formula, space group, functional, ΔHf [eV/atom]
La₁₂Co₆Si, "Im3̄, no. 204", r2SCAN meta-GGA, -0.05